formula & space group & system & functional & remark & result \\
\hline
(110) Ca$_2$HgSn surface & Fm-3m, cubic & d$_{slab}$ = 8.0 Å & rev-vdW-DF2 & doubtful & workfunction 3.65 eV \\
YAg$_5$ & F-43m, cubic & neutral Y antisite on the Ag site (Y$_\text{Ag}$) (6-fold site), 24 atoms per supercell & MS1 & - & DOS near E$_F$ (about ±0.4 eV) 0.433 states/eV per atom \\
YPd6Zn5 & - & (010) film, about 12 Å thick ({110} on the underlying tetragonal axes), with Pt for the outermost Pd & PBEsol & - & DOS near E$_F$ (about ±0.2 eV) 0.405 states/eV per atom \\
Pb$_3$GeTe$_{12}$ & I4/mmm, tetragonal & - & PET-MAD-S 1.6 (machine-learned potential) & - & E$_{form}$ -0.13 eV per atom \\
CaOCl & C2/m, monoclinic & isolated sheet, 2 layers thick & vdW-DF-C09 & - & VBM depth below vacuum 7.37 eV \\
La$_2$Pd$_4$Zn$_3$In & P-4m2, tetragonal & - & r2SCAN & - & unit cell dimension a 4.371 Å; c lattice constant 10.57 Å \\
Be$_2$AsN$_3$ & Cmc2$_1$, orthorhombic & - & PBEsol & - & bulk modulus K 198 GPa \\
CaV2O6 & C2/c & (001) surface, 11.1 Å film & r2SCAN+D3(BJ) & - & CBM depth below vacuum 4.06 eV \\
(11-20) Nb$_4$InC$_2$Se surface & P-6m2, hexagonal & d$_{slab}$ = 4.8 Å & PBEsol & - & DOS near E$_F$ (about ±0.2 eV) 0.644 states/eV per atom \\
AgAuSn$_2$Sb$_2$ & P-4m2, tetragonal & - & AM05 & - & V/N 25.4 Å3/atom \\
CdHg2SeTe2 & C2 & Ag substituting for Hg (next to 2 Se and 2 Te), 1 in 10 & LDA & doubtful & total magnetic moment per cell 0.000 μB; highest spin moment of any atom 0.000 μB \\
(10-10) Ta$_2$Co$_3$Sn surface & P6$_3$/mmc, hexagonal & d$_{slab}$ = 4.3 Å & PET-OMat-S (machine-learned potential) & - & surface energy γ 2.57 J/m^2 \\